Simulation summary

Ag2 Ga1 In1 Te4 in I-42m, no. 121 was studied in PET-OMat-S (machine-learned potential) (remark: without LO-TO splitting), where its highest-frequency Γ mode without LO–TO splitting equals 192 1/cm.
Ca1 Si2 Sr1 Zn2(11-20) in P-3m1, no. 164 (10.5 Å slab) was studied in PBEsol (remark: doubtful: the gap is so narrow that the bands may be crossed or inverted), where its calculated E_g (direct) equals 0.153 eV.
Cd2 Hg1 Mg2 S5 in Cm, no. 8 was studied in HSE06, where its calculated E_g (direct) equals 2.321 eV and its harmonic mean of the directional hole effective masses equals 0.537 m_e.
Within optPBE-vdW, Pu1 Sb2(110) in Cmce, no. 64 (6.5 Å slab) (remark: doubtful: it includes the strain energy of another functional's geometry) is found to have a surface energy per unit area of 0.68 J/m^2.
Within r2SCAN+rVV10, a neutral As(In) center (site 3 of 6) in Al1 As6 In6 Sb1 in R3m, no. 160 (42-atom cell, μ_i = μ_i(pure element)) (remark: doubtful: it includes the strain energy of another functional's geometry) is found to have a ΔE_f of 1.33 eV.
Ni3 Pt1 Si5 in P3m1, no. 156 was studied in r²SCAN, where its length of lattice vector a equals 3.744 angstrom and its cell length c equals 9.892 angstrom.
Within AM05, Sr substituting for Ca in Ca2Al2O5 in Ima2 (1 in 8) (remark: doubtful: it includes the strain energy of another functional's geometry) is found to have a substitution energy E_sub of 0.41 eV.
K2 Sn3 Te5 in C2/m, no. 12 was studied in HSE06, where its mean atomic volume equals 38.0 Å3/atom.
A neutral P(Ge) center in Ca2 Ge1 P2 in Cmc2_1, no. 36 (supercell size: 30 atoms) was studied in N12, where its calculated HOMO-LUMO energy gap ΔE_HL equals 0.000 eV.
Within PBEsol+DMFT, Ge1 Hf1 V1 in P4/nmm, no. 129 is found to have a maximum long-time d-shell magnetic moment in the paramagnetic phase of 0.148 Bohr magnetons, a maximum equal-time d-shell moment of 1.851 Bohr magnetons and a quasiparticle mass enhancement factor m*/m_b of 1.213.
Within HSEsol, Sc3 Zr1(110) in P4/mmm, no. 123 (4.5 Å slab) is found to have a calculated E_gap of 0.00 eV.
Al1 Co4 Ti3 in P4/mmm, no. 123 was studied in vdW-DF, where its electronic density of states near the Fermi level (within about 0.4 eV) equals 0.833 states/eV per atom, its spin polarization P close to the Fermi level equals 24.58 % and its maximum spin magnetic moment on a single atom equals 0.765 Bohr magnetons.
Cd2 Mg2 Te5 Zn1 in Cm, no. 8 was studied in DSH, where its calculated maximum bandgap in the neighbourhood of the Fermi energy equals 2.332 eV and its calculated HOMO-LUMO energy gap ΔE_HL equals 2.332 eV.
Within PBEsol, Cd3 Mg1 Se3 Te1 in P3m1, no. 156 is found to have a mean atomic volume of 29.2 Å3/atom.
A Be(Fe) center in Co1 Fe1 in Pm-3m, no. 221 (1-in-16 replacement) was studied in PBEsol, where its electronic density of states near the Fermi level (within about 0.4 eV) equals 0.810 states/eV per atom, its spin polarization P close to the Fermi level equals -59.79 %, its net μ_spin per cell equals 67.11 Bohr magnetons and its maximum spin magnetic moment on a single atom equals 2.702 Bohr magnetons.
Experimentally, undoped HgSe (F-43m) has a band gap of 0.0 eV (zero-gap material). Within HSEsol, a Bi(Se) center in cinnabar-type HgSe in P3_221, no. 154 (1-in-12 replacement) is found to have a calculated maximum bandgap in the neighbourhood of the Fermi energy of 0.364 eV, a calculated HOMO-LUMO energy gap ΔE_HL of 0.364 eV, a net μ_spin per cell of 0.982 Bohr magnetons and a maximum spin magnetic moment on a single atom of 0.307 Bohr magnetons.
Within r²SCAN, Sb substituting for Se in MgPb2S2Se in I4/mmm (1 in 5) (remark: doubtful: the moment doesn't fit the electron count, so bands are partly filled on this k-mesh) is found to have a net μ_spin per cell of 0.704 Bohr magnetons and a maximum spin magnetic moment on a single atom of 0.182 Bohr magnetons.
Br4 Ca1 Tl2(100) in C2/m, no. 12 (6.1 Å slab) was studied in PBEsol, where its VBM depth below vacuum equals 6.25 eV.
Within PBEsol, Al2 Co1 Ni2 Pt1(110) in P4mm, no. 99 (6.0 Å slab) is found to have an electronic density of states near the Fermi level (within about 0.2 eV) of 0.858 states/eV per atom, a spin polarization P close to the Fermi level of -29.92 % and a maximum spin magnetic moment on a single atom of 1.307 Bohr magnetons.
Within DD-r2SCANH, a Te(I) center in Cr1 Cs2 I6 Li1 in P-3m1, no. 164 (1-in-18 replacement) (remark: doubtful) is found to have a calculated maximum bandgap in the neighbourhood of the Fermi energy of 2.287 eV.
Within BLYP, Cr substituting for Cu in CuI2O6 in P21 (1 in 4) (remark: doubtful: the moment doesn't fit the electron count, so bands are partly filled on this k-mesh) is found to have a net μ_spin per cell of 4.354 Bohr magnetons and a maximum spin magnetic moment on a single atom of 2.685 Bohr magnetons.
Within HSE06, a sheet of PbBi2Po4 in R-3m (1 layer) (remark: doubtful: it includes the strain energy of another functional's geometry) is found to have a formation enthalpy of -0.21 eV per atom.
Pt1 V3 Zr2(10-10) in P6_3/mmc, no. 194 (13.2 Å slab) was studied in WC, where its vacuum work function equals 3.08 eV.
Within LDA, a Fe(Ga) center in rock-salt GaTe in Fm-3m, no. 225 (1-in-27 replacement) (remark: doubtful: it includes the strain energy of another functional's geometry) is found to have a substitution energy E_sub of 0.31 eV.